A neutral Ge vacancy in Ti5GeN4 in P63/mmc (Ge-rich) was studied in DFT (r2SCAN), where its formation energy equals 1.18 eV.

A V<sub>Ga</sub><sup>0</sup> center in RbGaTe<sub>2</sub> in I4/mcm, tetragonal (Ga-rich limit) was studied in r2SCAN+rVV10, where its formation energy equals 2.99 eV.

A V<sub>N</sub><sup>0</sup> center in Y<sub>3</sub>InN in Pm-3m, cubic (N-rich limit) was studied in DFT (r2SCAN), where its formation energy equals 4.99 eV.

Within DFT (r2SCAN), a Vac<sub>V</sub><sup>0</sup> center in Ba<sub>2</sub>VN<sub>3</sub> in Cmce, orthorhombic (V-rich limit) is found to have a formation energy of 7.21 eV.

Within r2SCAN+rVV10, a V<sub>S</sub><sup>0</sup> center in gratonite Pb<sub>9</sub>As<sub>4</sub>S<sub>15</sub> (S-rich limit) is found to have a formation energy of 1.75 eV.

Within hybrid DFT (HSE06), a neutral S vacancy in PtS2 in P-3m1 (S-rich) is found to have a formation energy of 2.06 eV.

Within DFT (r2SCAN), a V<sub>B</sub><sup>0</sup> center in CuBC<sub>4</sub>N<sub>4</sub> in P-43m, cubic (B-rich limit) is found to have a formation energy of 5.11 eV.

Within r2SCAN+rVV10, a V<sub>Te</sub><sup>0</sup> center in Cu<sub>2</sub>BeSiTe<sub>4</sub> in I-4, tetragonal (Te-rich limit) is found to have a formation energy of 2.75 eV.

Within DFT (r2SCAN), a Vac<sub>Cu</sub><sup>0</sup> center in Cu<sub>3</sub>VTe<sub>3</sub>Se in R3m, rhombohedral (Cu-rich limit) is found to have a formation energy of 0.74 eV.

Within DFT (r2SCAN), a V<sub>Bi</sub><sup>0</sup> center in Bi<sub>2</sub>GeO<sub>5</sub> in Cmc2<sub>1</sub>, orthorhombic (Bi-rich limit) is found to have a formation energy of 6.20 eV.

A V<sub>N</sub><sup>0</sup> center in Ca<sub>19</sub>In<sub>8</sub>N<sub>7</sub> in Fm-3m, cubic (N-rich limit) was studied in DFT (r2SCAN), where its formation energy equals 3.04 eV.

Within DFT (r2SCAN), a neutral Mn vacancy in MnRuAs in P-62m (Mn-rich) is found to have a formation energy of 0.75 eV.

A neutral O vacancy in Mn3Al2Si3O12 in Ia-3d (O-rich) was studied in r2SCAN+U, where its formation energy equals 6.38 eV.

Within DFT (r2SCAN), a V<sub>Mn</sub><sup>0</sup> center in MnNiAl<sub>2</sub> in I4/mmm, tetragonal (Mn-rich limit) is found to have a formation energy of -0.17 eV.

A neutral Cu vacancy in CuInSiTe4 in I-4 (Cu-rich) was studied in r2SCAN+rVV10, where its formation energy equals 0.53 eV.

Within r2SCAN+rVV10, a V<sub>Ga</sub><sup>0</sup> center in GaSiTe in R-3m, rhombohedral (Ga-rich limit) is found to have a formation energy of 2.00 eV.

Within DFT (r2SCAN), a V<sub>Se</sub><sup>0</sup> center in Ag<sub>2</sub>InGaTe<sub>2</sub>Se<sub>2</sub> in C2, monoclinic (Se-rich limit) is found to have a formation energy of 2.36 eV.

Within r2SCAN+rVV10, a V<sub>Te</sub><sup>0</sup> center in LuBiTe<sub>3</sub> in R3m, rhombohedral (Te-rich limit) is found to have a formation energy of 2.05 eV.

Within DFT (r2SCAN), a V<sub>S</sub><sup>0</sup> center in BiIrS in P2<sub>1</sub>3, cubic (S-rich limit) is found to have a formation energy of 3.30 eV.

Within DFT (r2SCAN), a V<sub>Sn</sub><sup>0</sup> center in Ca<sub>2</sub>Pd<sub>2</sub>Sn in C2/c, monoclinic (Sn-rich limit) is found to have a formation energy of 2.49 eV.

A V<sub>Se</sub><sup>0</sup> center in Zn<sub>2</sub>BeSe<sub>3</sub> in I-4m2, tetragonal (Se-rich limit) was studied in r2SCAN+rVV10, where its formation energy equals 3.70 eV.

A V<sub>Zn</sub><sup>0</sup> center in CsYZnTe<sub>3</sub> in Cmcm, orthorhombic (Zn-rich limit) was studied in DFT (r2SCAN), where its formation energy equals 2.40 eV.

A V<sub>H</sub><sup>0</sup> center in Ti<sub>2</sub>CH in R-3m, rhombohedral (H-rich limit) was studied in DFT (r2SCAN), where its formation energy equals 0.87 eV.

A Vac<sub>O</sub><sup>0</sup> center in BaAg<sub>2</sub>MnV<sub>2</sub>O<sub>8</sub> in P-3, trigonal (O-rich limit) was studied in r2SCAN+rVV10, where its formation energy equals 4.36 eV.